Task: estimate the DFT (PBEsol) result for rhombohedral Hf<sub>2</sub>Ta<sub>3</sub>Nb<sub>2</sub>C<sub>7</sub> [R-3m, #166].
Answer: C33 554.8 GPa, C44 255.8 GPa and Poisson's ratio ν<sub>H</sub> in the Hill approximation 0.213

Q: What does DFT (LDA) give for tetragonal Sc<sub>4</sub>Co [I4/m, #87]?
A: The C33 is 146.8 GPa, the C44 is 39.84 GPa, the Poisson's ratio ν<sub>H</sub> in the Hill approximation is 0.324, the polycrystalline P-wave velocity is 5.269 km s⁻¹, the aggregate shear-wave velocity V<sub>S</sub> is 2.689 km s⁻¹ and the Debye temperature Θ<sub>D</sub> from the average sound velocity is 336.1 K.